Compound & Space group & System & Method & Remark & Result \\
\hline
PdTeO4 & C2/c, No. 15 & - & DFT-PBEsol & - & density 5.116 g/cm3; mean NN distance 1.941 Å; cell length a 8.526 Å; unit cell dimension c 6.491 Å; β (conventional cell) 92.48 ° \\
Ba4GeS5 & I4, No. 79 & - & MS1 & doubtful: the cell isn't fully relaxed & effective mass of electrons 0.51 mₑ \\
L12 CoPt3 & - & -1.5% biaxial strain in the (001) plane & hybrid DFT (HSE06) & - & computed bandgap 0.00 eV \\
Cs2YbCl4 & I4/mmm, No. 139 & - & PET-OMat-S (machine-learned potential) & without LO-TO splitting & highest phonon wavenumber at q = 0 (without LO–TO splitting) 248 1/cm \\